Simulation summary

1. ScTi<sub>3</sub>Co<sub>2</sub>Ni<sub>6</sub> (Cm): SevenNet-l3i5 (machine-learned potential) volume 12.6 Å³ per atom
2. ordered Sn<sub>0.5</sub>Ge<sub>0.25</sub>Si<sub>0.25</sub> (I2<sub>1</sub>2<sub>1</sub>2<sub>1</sub>), substitutional antimony on the tin site (SbSn) (next to 2 Ge and 2 Sn), 1 in 16: DFT-PBEsol (remark: doubtful) substitution energy 0.34 eV
3. K<sub>5</sub>AuI<sub>4</sub> (I4/mmm), neutral potassium vacancy (VK) (next to 6 I), 30-atom cell: DFT-PBEsol net spin moment of the cell 1 μB, largest spin moment on one atom 0.274 μB
4. Zr<sub>5</sub>Sn<sub>3</sub>N (P6<sub>3</sub>/mcm): DFT (r2SCAN) lattice constant a 8.452 Å, lattice constant c 5.775 Å
5. Hf<sub>6</sub>InN (R-3), neutral helium interstitial (He<sub>i</sub>), 32-atom cell: optB86b-vdW density of states within about 0.4 eV of the Fermi level 0.775 states/eV per atom
6. KSnH (P2<sub>1</sub>/m): DFT-PBEsol shear modulus (Hill average) 9.73 GPa, Young's modulus (Hill average) 24.18 GPa, Poisson's ratio (Hill average) 0.242, longitudinal speed of sound in a polycrystal 2.942 km/s, transverse speed of sound in a polycrystal 1.716 km/s
7. B4P2AsSb (P-4m2), neutral Sb-on-B antisite (next to 2 P and 2 Sb), 32-atom cell: MS1 calculated gap between filled and empty levels 0.000 eV
8. Nb<sub>4</sub>CuGaC<sub>2</sub> (P-6m2): DFT-PBEsol lowest optical phonon at the zone centre (negative if imaginary) 73.24 cm⁻¹
9. MgSc<sub>3</sub>In<sub>2</sub> (P4/mmm): r2SCAN+rVV10 formation energy -0.42 eV per atom
10. ZrMoS<sub>2</sub>Te<sub>2</sub> (P3m1), neutral zirconium vacancy (VZr), 24-atom cell, from the pure elements: DFT (r2SCAN) (remark: doubtful: it includes the strain energy of another functional's geometry) formation energy 3.94 eV
11. Al<sub>2</sub>NP (Pmc2<sub>1</sub>): HISS calculated smallest direct gap 1.998 eV, hole mass (harmonic mean over directions) 0.433 m_e
12. Ni3In (P63/mmc), Ta substituting for In, 1 in 6: DFT-PBEsol density of states within about 0.4 eV of the Fermi level 1.137 states/eV per atom, largest spin moment on one atom 0.000 μB
13. ordered Mg<sub>0.5</sub>Zn<sub>0.5</sub>O(100) (P-4m2), 8.1 Å film: rigid-ion Morse (force field) surface energy 1.28 J/m²
14. CaPtAs(110) (Pmc2<sub>1</sub>), 3.9 Å film: vdW-DF2 ionization energy 2.66 eV
15. Pb<sub>7</sub>Se<sub>6</sub>Te (R-3m), neutral selenium-on-lead antisite (SePb) (site 3 of 4), 42-atom cell, from the pure elements: DFT-PBEsol (remark: doubtful) formation energy 2.48 eV
16. BaB<sub>2</sub>VO<sub>6</sub> (R-3), substitutional beryllium on the boron site (Be<sub>B</sub>), 1 in 8: r2SCAN+rVV10 calculated widest gap near the Fermi level 0.865 eV, calculated gap between filled and empty levels 0.000 eV